Q: What does rev-vdW-DF2 give for 3R-MoTe2 (R3m)?
A: The density is 7.627 g/cm³, the mean distance to the nearest neighbour is 2.731 Å, the lattice constant a is 3.540 Å, the lattice constant c is 21.13 Å and the mean distance from the Te site to its 3 nearest neighbours is 2.732 Å.
Experiment gives MoTe2 (hexagonal, P63/mmc) a density of 7.7 g/cm³ (298 K).

Task: estimate the PBEsol result for half-Heusler TaFeSb (F-43m) (+0.5% biaxial strain in the (001) plane).
Answer: density 11.59 g/cm³, mean distance to the nearest neighbour 2.555 Å, shortest distance from Ta to its first shell of neighbours 2.555 Å, longest distance from Ta to its first shell of neighbours 2.555 Å and strain normal to the (001) plane -0.306 %